{"formula": "HfTi5Ru6", "sg": "Immm", "xc": "r2SCAN meta-GGA", "5d-projected local density of states at the Fermi level per eV per hafnium atom": 0.13, "3d-projected local density of states at the Fermi level per eV per titanium atom": 0.21, "4d-projected local density of states at the Fermi level per eV per ruthenium atom": 0.10}
{"formula": "Ni6Cu5Sn", "sg": "Cmmm", "xc": "r2SCAN meta-GGA", "3d-projected local density of states at the Fermi level per eV per nickel atom": 0.83, "3d-projected local density of states at the Fermi level per eV per copper atom": 0.19, "5s-projected local density of states at the Fermi level per eV per tin atom": 0.080, "5p-projected local density of states at the Fermi level per eV per tin atom": 0.25}
{"formula": "cubic strontium nickelate", "xc": "r²SCAN+U", "4d-projected local density of states at the Fermi level per eV per strontium atom": 0.033, "3d-projected local density of states at the Fermi level per eV per nickel atom": 0.14, "2p-projected local density of states at the Fermi level per eV per oxygen atom": 0.73}
{"formula": "InSbTe2", "sg": "R3m", "xc": "r²SCAN+rVV10", "5s-projected local density of states at the Fermi level per eV per indium atom": 0.010, "5p-projected local density of states at the Fermi level per eV per indium atom": 0.069, "5s-projected local density of states at the Fermi level per eV per antimony atom": 0.004, "5p-projected local density of states at the Fermi level per eV per antimony atom": 0.058, "5s-projected local density of states at the Fermi level per eV per tellurium atom": 0.004, "5p-projected local density of states at the Fermi level per eV per tellurium atom": 0.018}